{"formula": "interstitial hydrogen in amorphous InGaZnO4 quenched at 3 K/ps", "case": "mean over samples", "xc": "HSE", "remark": "a learned potential made the glass; the activation energy is too high, to judge by measurements", "long-range diffusion barrier relative to the most stable site, q = +1 [eV]": 1.31}
{"formula": "H interstitial in amorphous In-Ga-Zn-O (In:Ga:Zn = 2:3:1)", "case": "independent structural model 2 with 174 atoms", "xc": "HSE06 (relaxed in HSE06)", "remark": "a learned potential made the glass; the activation energy is too high, to judge by measurements", "long-range diffusion barrier relative to the most stable site, q = +1 [eV]": 1.52}